We ran rev-vdW-DF2 on CH₃CHI(ads) on Br-precovered Mo(110) with an Br areal density of 5.3 × 10^14 cm⁻² (1.12 nm² surface supercell) (remark: this method missed its lab check on clean surfaces; an adsorbed state may be short-lived) and found that its ΔE_form with CH₄, HI and H₂ gases as the energy reference is 3.09 eV.

We ran RPBE//rev-vdW-DF2 on the SiHI₂ adsorbate on the silicon-terminated (101̄2) face of NbSi₂ already covered by 13.7 additional silicon atoms per square nanometer (1.53 nm² surface supercell) (remark: the same calculation in rev-vdW-DF2 missed its lab check on clean surfaces; the layer has a lower arrangement that the search missed) and found that its ΔE_form with HI, SiH₄ and H₂ gases as the energy reference is -1.41 eV.

When F on O's site in amorphous In-Ga-Zn oxide (In:Ga:Zn = 1:4:1) (at an O site originally bonded to Ga at 1.82 Å, Ga at 1.83 Å, Zn at 2.02 Å, Fermi level at the conduction band minimum, against ½F2 and ½O2) is calculated with DD-PBE0 (remark: a learned potential made the glass; not checked against measurements; one site in one model; it settled at another place or with other bonds; includes a lasting rearrangement of the glass), the defect formation energy, q = +1 is 0.01 eV.

When Mo(CO) on (110)-oriented tetragonal MoSi₂ with a mixed Mo/Si terminating layer is calculated with RPBE//rev-vdW-DF2 (remark: the same calculation in rev-vdW-DF2 missed its lab check; some starts fell apart, so it may be short-lived), the formation energy w.r.t. Mo(s) + CH₄(g) + H₂O(g) + H₂(g) is 3.09 eV.

When CHCHC adsorbed on Ir(100) is calculated with rev-vdW-DF2 (remark: this method missed its lab check), the formation energy referenced to gas-phase CH₄ and H₂ is 2.60 eV.

We ran optB88-vdW//rev-vdW-DF2 on Ni(cyclo[CCHCHCHCH])Cp adsorbed on Al-terminated Ni2Al3(10-11) (remark: the same calculation in rev-vdW-DF2 missed its lab check) and found that its formation energy relative to Ni(s), CH₄(g) and H₂(g) is 8.91 eV.

When an interface-adjacent O interstitial in the Al₂SiO₅/GaN(0001) heterostructure (1.3 Å into the amorphous Al2SiO5 from interface 2, the N face, (000-1), of GaN against Al2SiO5, bonded to 2 Al + 1 Si at charge +2, bonded to 3 Al at charge -2, Fermi level at the VBM of GaN, against O2 molecules) is calculated with hybrid DFT (HSE06) (remark: one site in one model; the defect moves or rebonds away from this site; not checked against measurements), the formation energy (q = +2) is 0.21 eV, the formation energy (q = +1) is -0.37 eV and the formation energy (q = 0) is -0.20 eV.

We ran HISS on Zn on Si's site near the interface of pseudomorphic Si0.75Ge0.25 on Si(001) (2.0 Å into the Si from interface 1, at a site bonded to 4 Si, Fermi level at the VBM of Si0.75Ge0.25, against hcp Zn and Si) (remark: one site in one model; a hybrid's energy for a metal is a doubtful reference; not checked against measurements) and found that its formation energy (q = 0) is 2.63 eV, its formation energy (q = -1) is 2.71 eV and its formation energy (q = -2) is 3.27 eV.

When CH2C(N)NC adsorbed on Al/Ru-terminated RuAl(110) is calculated with r²SCAN+rVV10//rev-vdW-DF2 (remark: the same calculation in rev-vdW-DF2 missed its lab check; the slab's lower magnetic state isn't used), the ΔE_form with CH₄, NH₃ and H₂ gases as the energy reference is 4.58 eV.

We ran HISS on a near-interface carbon interstitial in SiO₂/Si(001) model 2 (1.3 Å into the Si from interface 1, bonded to 3 Si at charge +1, bonded to 3 Si at charge -2, Fermi level at the VBM of Si, against graphite) (remark: one site in one model; includes a wider rearrangement of the stack; the defect moves or rebonds away from this site; not checked against measurements) and found that its formation energy (q = +1) is 2.10 eV.

We ran DD-PBE0 on self-trapped holes (a peroxide at charge +2) in amorphous Ga-Zn oxide (Ga:Zn = 1:1) (within a few Å of an O site at EV, initially d(O–Ga) = 1.85 Å and d(O–Zn) = 1.92, 2.04 Å, EF = EC, vs. pristine film) (remark: a learned potential made the glass; not checked against measurements, and a related check on crystals missed; a single hole may be bound too weakly; one site in one model; a lower form of another sort isn't counted) and found that its defect formation energy, q = +1 is 3.48 eV.

We ran optB88-vdW//rev-vdW-DF2 on CH₃NH on the Al/Cu-terminated (101) facet of the θ phase of CuAl₂ (remark: the same calculation in rev-vdW-DF2 missed its lab check) and found that its ΔE_form with CH₄, NH₃ and H₂ gases as the energy reference is -0.11 eV.